crystal; space group; theory; computed band gap [eV]
Cs2SbBrCl4; I4mm; DD-RSH-CAM with spin-orbit coupling; 5.34